crystal  symmetry  theory  magnetization M [μB per atom]
Sc3AuO6  P-1  r2SCAN+rVV10  0.00